[r2SCAN] α-ruthenium tetraphosphide, (001) surface plane, P-terminated, with Ru beneath, from the bulk band edges: CBM depth below vacuum = 4.46 eV
[r2SCAN] Rh5Eu2B4 (space group Fmmm, #69), (111) surface plane, terminated by a half-occupied layer of Rh, with Eu beneath: tensile surface stress τ averaged over in-plane directions = 1.6 N/m
[r2SCAN] rock salt yttrium phosphide (space group Fm-3m, #225), (110) surface plane, YP-terminated, with YP beneath: surface energy γ = 1.61 J/m2
[r2SCAN] In3CoY8 (space group P6_3mc, #186), (10-11) surface plane, Y-terminated, with 2 Y beneath and, on the other side, terminated by 2 In, with 2 Y beneath: average surface energy = 1.17 J/m2, mean tensile surface stress averaged over in-plane directions = 1.1 N/m
[HSE06] diamond cubic silicon (space group Fd-3m, #227), Zn–B complex (Zn_Si–B_Si) (remark: at or just beyond a band edge in HSE06): E(+/0) - E_VBM = -0.07 eV, E_CBM - E(+/0) = 1.21 eV, E(2-/3-) - E_VBM = 1.22 eV, E_CBM - E(2-/3-) = -0.08 eV
[r2SCAN] ZrxPo1−xO2 (x = 0.257) (space group Fm-3m, #225), random substitutional alloy (remark: The cell didn't keep the structure that is given, since its atoms moved up to 0.9 Å from their sites, so its values are those of a distorted form): heat of formation = -1.72 eV per atom
[r²SCAN with HSE06 band edges] ZnHgMg2S4 (space group I-42m, #121), S-site vacancy (V_S), at the chemical potential limit most favorable to the defect (remark: further charges may be stable): defect formation energy E^f for a mid-gap Fermi level = 2.15 eV
[r2SCAN] Ag3CrF7 (space group Cm), (110) surface, ending in AgF over F, Ag and F: vacuum work function = 7.28 eV
[r²SCAN with HSE06 band edges] InZnPS (space group R3m, #160), vanadium dopant on a Zn site: E(+/0) - E_VBM = 0.76 eV, E_CBM - E(+/0) = 0.94 eV
[r²SCAN+rVV10 with HSE06 band edges] Sr3Si2As4 (space group C2/c, #15), Si-site vacancy (V_Si), at the chemical potential limit most favorable to the defect (remark: further charges may be stable): ΔEf(q = +2) with the Fermi energy at the VBM = 0.37 eV, ΔEf(q = +1) with the Fermi energy at the VBM = 1.27 eV, ΔEf(q = 0) with the Fermi energy at the VBM = 2.06 eV, ΔEf(q = -1) with the Fermi energy at the VBM = 3.28 eV, ΔEf(q = -2) with the Fermi energy at the VBM = 4.34 eV
[HSE06] NbNa3S4 (space group Fdd2, #43), (100) surface plane, S-terminated, with a half-occupied layer of S and S beneath, from the bulk band edges: ionization potential = 6.93 eV
[r2SCAN] α-quartz silica, H interstitial (H_i): metastable E(+/0) - E_VBM = 4.54 eV, metastable E(0/-) - E_VBM = 3.87 eV